DFT results

Task: estimate the r2SCAN+SOC result for the Y-Lu compound YLu (No. 164) (2/2 SL).
Answer: DOS within ~0.4 eV of EF 1.536 states/eV per atom

Q: What does SCAN give for hafnium zirconium titanium nitride (HfZrTi2N4) (No. 10)?
A: The DOS within ~0.4 eV of EF is 0.386 states/eV per atom.

Q: What does DFT (LDA) give for hafnium tantalum silicide (HfTaSi) (No. 46)?
A: The DOS within ~0.4 eV of EF is 0.525 states/eV per atom.

Q: What does r2SCAN-L give for titanium(II) telluride (TiTe) (No. 187)?
A: The DOS within ~0.4 eV of EF is 0.597 states/eV per atom.